First-principles data

Crystal; Method; Remark; Δ‡H (one step, 298 K, from separated reactants) [kJ/mol]; Gibbs free energy of activation at 298 K and 1 bar (one step, relative to separated reactants) [kJ/mol]; Gibbs free energy of activation at 500 K and 1 bar (one step, relative to separated reactants) [kJ/mol]; Gibbs free energy of activation at 700 K and 1 bar (one step, relative to separated reactants) [kJ/mol]
gas-phase reaction RuCpEt(CO)2 + H2O → RuEt(OH)(CO)2 + CpH; ωB97M-V//PBE0-D3(BJ); "not checked against measurements; the saddle lies below the separated products; the barrier from the reactants' complex may be much higher"; 147.8; 192; 223; 254